DFT results

[r2SCAN+rVV10] AlEt3 adsorbed on θ-TaN(0001), with a full layer of NH in the places of the next N, undissociated, 1.12 molecules/nm² (remark: an idealized termination): length of the shortest adsorbate-to-surface Al-N bond = 2.06 Å, largest Δr(Al–C) upon adsorption = 0.060 Å